Calculated properties

Q: What does HSE06 give for a silicon vacancy close to the Si(001)/HfO₂ interface (1.6 Å into the Si from interface 2, the lower (001) face of Si against HfO2, at a site bonded to 4 Si) (remark: one site in one model; a charge may be bound only by the small cell; this method missed its lab check)?
A: The isotropic Si-29 hyperfine coupling of the atom with the most spin (charge state -1) is -280.8 MHz.